Simulation summary

According to HSE06 with independent particles, at long wavelengths, Cs₂MoS₄ [No. 62] (wavelength: 405) has a static refractive index (HSE06, independent-particle approximation) of 2.21 and a HSE06 independent-particle birefringence in the long-wavelength limit of 0.015. According to HSE06 with independent particles, at long wavelengths, Cl₆VZr [No. 162] (wavelength: 589) has a static refractive index (HSE06, independent-particle approximation) of 1.89 and a HSE06 independent-particle birefringence in the long-wavelength limit of 0.271.